Simulation summary

Q: What does r2SCAN with HSE06 band edges give for an oxygen vacancy defect in trigonal Cd2Na14O9 (space group P-3) (Wyck. 1a, frac. coords. 0 0 0, most defect-favoring growth limit) (remark: further charges may be stable)?
A: The formation energy with the Fermi level at midgap is 0.78 eV.

Q: What does r2SCAN with HSE06 band edges give for silicon-site phosphorus in monoclinic NaCaSiO4H (space group P2_1) (under the most favorable growth conditions for the defect)?
A: The energy of formation for net charge +1 with the electron chemical potential at the VBM is -2.44 eV and the energy of formation for net charge -1 with the electron chemical potential at the VBM is 7.82 eV.